{"formula": "CuMg2AlTe4", "sg": "I-4", "xc": "the study of doping limits (r2SCAN, against HSE06's band edges)", "p-type dopability limit above the valence band edge [eV]": 0.48, "EC − EF at the n-type doping limit [eV]": 1.14, "doping limit (lesser of n-type and p-type) [eV]": 0.48}
{"formula": "ZnGaPS", "sg": "Pmm2", "xc": "HSE", "theoretical minimum direct band gap [eV]": 2.54, "theoretical E_gap with SO coupling [eV]": 2.54}
{"formula": "Ga₅In₃O₁₂", "sg": "Ia3̄d", "xc": "r²SCAN", "net spin moment [μ_B/atom]": 0.00}
{"formula": "CaO₄Re", "sg": "I4₁/a", "xc": "r²SCAN", "net spin moment [μ_B/atom]": 0.00}